First-principles data

Compound	Symmetry	Theory	Cell volume per atom [A^3/atom]
Bi4Te5S	R-3m	r²SCAN+rVV10	33.4
Sr₂SnO₄	P-62m, no. 189	r²SCAN	14.4